DFT results

a free-standing (-111) film of 6 cation layers cut from monoclinic (P21/c) HfO2, bare, doped with 1 Ba for Hf and 1 O vacancy per 44 Å² cell, dopants in the second cation layer by one-shot HSE06 on r2SCAN+rVV10 orbitals and geometries (remark: not checked against measurements) => solution energy (taking up rock-salt BaO and giving off monoclinic HfO2) 1.874 eV per Ba